Computed values

[G0W0@ωB97X-D3(BJ)//ωB97X-D3(BJ)] gaseous GaCp, name: (cyclopentadienyl)gallium (remark: not checked against measurements): binding energy of occupied level 8 (counted from the highest, with levels of like energy grouped) = 22.4 eV, binding energy of occupied level 9 (counted from the highest, with levels of like energy grouped) = 25.3 eV, binding energy of occupied level 10 (counted from the highest, with levels of like energy grouped) = 27.0 eV